First-principles data

formula	system	theory	remark	result
a-InGaZnO (In:Ga:Zn = 2:1:3)	Zn atom (bonded to 4 O; 3.03 Å from the defect) at an O vacancy (charge 0; the missing O was bonded to 2 In and 1 Zn; nearest metals In at 2.0 Å, Zn at 2.3 Å, In at 2.6 Å, Zn at 2.6 Å and In at 3.0 Å)	r2SCAN	not checked against measurements; a learned potential made the glass; it may ionize in a larger cell; with the core hole its sign may differ	initial-state zinc 1s core-electron binding energy minus its mean value in the film without defects 0.32 eV; change in the atom's initial-state Zn 1s binding energy on introducing the defect 0.06 eV
aqueous scission of the tin–oxygen bond in SnF<sub>3</sub>-OSn(OH)<sub>3</sub> (a molecular model for SnO<sub>2</sub>) by HF in the presence of H<sub>3</sub>O⁺	3 further explicit waters, etchant at 1 mol/L, its parts already together, a path on which the metal first binds the new group	LC-ωPBE-D3(BJ)/SMD//B3LYP-D4	this method missed its lab check; the change with temperature is unreliable; the metal has fewer neighbors than in many solids, so may react far more easily than its film; the metal may hold too few waters; ωB97M-V's barriers on metals are below measured ones; forms with a further bridge, which can be much lower, were left out	log10 k (Eyring, per bond, k in s⁻¹, 80 °C, 1 M preassociated etchant) 2.9
CH2OH adsorbed on Al-terminated NiAl(100)	-	RPBE//rev-vdW-DF2	the same calculation in rev-vdW-DF2 missed its lab check	ΔE<sub>f</sub> (vs. CH<sub>4</sub>(g), H<sub>2</sub>O(g), H<sub>2</sub>(g)) 0.73 eV
reconstructed C54 TiSi<sub>2</sub>(001) slab with 5.1 F per nm² adsorbed	reaction 1/2 F2(g) → F(surface), 1.57 nm² cell	RPBE//r2SCAN+rVV10	not checked against measurements; a rebuilt layer, which a real surface needn't reach	mean ΔE<sub>rxn</sub> from zero up to this coverage -4.18 eV; average reaction energy from 3.8 per nm² to this coverage -4.12 eV
the reaction MoHCp(CO)3* + O* → MoH(cyclo[CCHCHCHCH])(CO)3* + OH* on Mo(110) precovered with 11.4 O per nm²	1.75 nm² cell	optB88-vdW//rev-vdW-DF2	the same calculation in rev-vdW-DF2 missed its lab check on clean surfaces' barriers; the layer has a lower arrangement that the search missed; the barrier may be far too high, as the path may not begin at the reactant's lowest pose; the layer rearranges into a higher form than its reference, and a lower one may exist; the clean surface's cell may differ in width	E<sub>TS</sub>(covered) − E<sub>TS</sub>(clean), both relative to the gas phase 2.71 eV
bare monoclinic ZrO2(001)	ordered monolayer of the alcohol C18H38O (R-OH → RO* + H*, R = octadecyl, H* on a surface anion)	r2SCAN+rVV10 on rev-vdW-DF2 geometries	this kind of calculation missed its lab check	preferred areal density based on per-molecule energy (2.48 versus 3.73) 2.48 molecules/nm²
Si-O hydrolysis step in acidic wet etching of SiGe (modeled by the SiH<sub>2</sub>(GeH<sub>3</sub>)-OH cluster) with aqueous H<sub>3</sub>O⁺	3 further explicit waters, etchant at 1 mol/L, associative path	PBE0-D3(BJ)/SMD//B3LYP-D4	this method missed its lab check; the change with temperature is unreliable; probably too high, as the hydronium must stay beside the bond	log10 of the Eyring rate constant per bond (s⁻¹) at 80 °C and 1 M etchant 4.3; log10 of the Eyring rate constant per bond (s⁻¹) at 160 °C and 1 M etchant 4.4
CHCHC adsorbed on Al-terminated Ni2Al3(10-11)	-	optB88-vdW//rev-vdW-DF2	the same calculation in rev-vdW-DF2 missed its lab check	ΔE<sub>form</sub> (ref. CH<sub>4</sub>(g) and H<sub>2</sub>(g)) 2.98 eV
Ti(NMe2)4 adsorbed on bare Si0.5Ge0.5(100), with buckled dimers (p(2×2))	coverage 0.82 per nm², intact	r2SCAN+rVV10 in VASP	this method missed its lab check; partly dissociated, with a bond stretched by over 18%; one random arrangement of the alloy	binding energy to the surface (negative if bound) -3.42 eV
HF<sub>2</sub>⁻-mediated aqueous cleavage, with NH<sub>4</sub>⁺, of the Si-Si bond of SiH<sub>2</sub>-Si on a cage edge, in a ten-atom silicon cluster model capped with H mimicking a (100) face	3 further explicit waters, etchant at 1 mol/L, its parts already together, associative path	ωB97M-V/SMD//B3LYP-D4	this method missed its lab check	relative Gibbs energy of the pre-reactive complex (25 °C, separated reactants as zero) 25.0 kJ mol⁻¹; G<sub>rel</sub> of the 1st TS (Si–F formation with 2-fold H transfer, 25 °C, separated reactants as reference) 76.7 kJ mol⁻¹; ΔG(INT1, adduct) at 25 °C relative to separated reactants 61.5 kJ mol⁻¹; ΔG(IM2) relative to isolated reactants (bond cleaved, new group on central atom, T = 25 °C) 88.8 kJ mol⁻¹; relative Gibbs energy of the third transition state (hydrogen transfer, 25 °C, separated reactants = 0) 97.5 kJ mol⁻¹; relative free energy of the product complex (PC) at 25 °C, with the sum of the isolated reactants set to zero -47.1 kJ mol⁻¹
Y at the Σ7 (21-30)[0001] symmetric tilt grain boundary in hcp Ru	one solute atom per 0.61 nm²	RPBE	only its sign in r2SCAN was checked against measurements; the host has moments that may be an artifact	Rice-Wang strengthening energy per solute atom (positive = strengthening, negative = embrittling), solute in its most stable site on either fracture surface -0.77 eV
gallium phosphide	O-O pair (O<sub>P</sub>–O<sub>P</sub>), charge +2, C2v symmetry, local vibrational mode: the 2nd highest of 6 found about its light atoms, shared by the defect's O and O	r2SCAN	-	proportion of the vibrational mode's kinetic energy carried by the other atom of the defect's O pair 0.37; mode kinetic energy fraction on one of the two defect O atoms 0.37; fraction of the mode's kinetic energy on a Ga atom 1.99 Å from the defect's O atom 0.02; tilt of the oscillation direction away from ⟨110⟩ for the other O atom of the defect complex 0 °
(0001)-oriented α-Al<sub>2</sub>O<sub>3</sub> with 7.3 HF/nm² adsorbed on a previously adsorbate-free surface	1.37 nm² cell	RPBE//r2SCAN+rVV10	a rebuilt layer, which a real surface needn't reach	vacuum level offset between the modified and unmodified surfaces (modified minus unmodified), referenced to the bulk-like region of the slab 0.86 eV
rock salt-type GaN:Li,Hf (8.33% Li, 16.7% Hf, relative to all cations)	stress-free, one quasi-random Ga36Hf8Li4N48 cell	PBEsol	the same calculation in r2SCAN+rVV10 missed its lab check	E − E<sub>wz</sub> 434.6 meV per formula unit
aluminum nitride	Zr-vacancy pair (Zr<sub>Al</sub>–V<sub>Al</sub>), charge -1, spin 1/2, about C1 symmetry, nucleus: Zr with 5 N at 1.93 to 2.52 Å, part of the defect, 4.27 Å from the atom with the most spin	HSE06	the sign means little, as η is near 1	e²qQ/h (⁹¹Zr) -40.1 MHz; asymmetry parameter of the electric-field-gradient (EFG) tensor 0.95
RuCp2 adsorbed on Si(111), with one OH on each top Si atom	coverage 0.87 per nm², intact	r2SCAN+rVV10	an idealized termination	E<sub>vac</sub>(after adsorption) − E<sub>vac</sub>(before adsorption) -0.23 eV